According to r²SCAN, monoclinic RbFeS$_2$O$_8$ (space group C2/m) has an atomic volume of 15 Å³/atom.

In the lab, SnVCo2 (Fm-3m) shows a saturation moment per atom of 0.3 μB (L2_1). According to GGA-PBEsol, Heusler SnVCo$_2$ has a net spin moment of 0.7 Bohr magnetons per atom.

According to r2SCAN+rVV10, tetragonal CuEuRb$_2$Cl$_6$ (space group I4/mmm) (remark: the magnetic order is undecided) has a maximum local magnetic moment of 6.45 μ_B, a spontaneous magnetization of 0.25 T and a modulus of the electron spin polarization P(E$_F$) of 100 %.

At the r²SCAN level, Cu3V2O8 (space group P21/c) shows a maximum local magnetic moment of 0.65 μ_B, a spontaneous magnetization of 0.00 T and an energy of the lowest non-ferromagnetic order relative to the ferromagnetic state of -14 meV per magnetic atom.

According to HSE06, FeCrO3 (space group R3c) has a spontaneous magnetization of 0.00 T.

According to r²SCAN, ThPd2Ga (space group Pnma) has an E$_f$ of -0.9 eV per atom.

At the HSE06 level, NaCrN2 (space group R-3m) shows a calculated band gap of 0.1 eV.

At the a learned potential, on a structure that the potential relaxed and DFT didn't level, LiNd2Cu (space group Fm-3m) shows a V$_{MLIP}$ (MLIP-relaxed geometry, not DFT-relaxed) of 23.59 Å³/atom, an energy of formation ΔE$_f$ from a machine-learned interatomic potential at the geometry optimized with that potential rather than DFT of 0.054 eV per atom and a machine-learned force field energy above the hull of competing phases (MLFF-optimised geometry, not optimised by DFT) of 132 meV atom⁻¹.

According to r2SCAN+U, Cs2K2Ti3F13 (space group P4/mmm) has a net spin moment of 0.0 Bohr magnetons per atom.

At the HSE06 level, tetragonal CdMg$_4$S$_5$ (space group I4/m) shows a calculated band gap of 3.0 eV.

At the GGA-PBE level, tetragonal ScErSb (space group P4/nmm) shows an atomic volume of 25 Å³/atom.

According to HSE06 under pressure (with r2SCAN+rVV10's cells and pressures), rhombohedral OsCs$_2$O$_4$Cl$_2$ (space group R3m) has a HSE06 band gap volume deformation potential of -1.68 eV and a change in the lowest direct HSE06 energy gap per unit volumetric strain of -1.74 eV.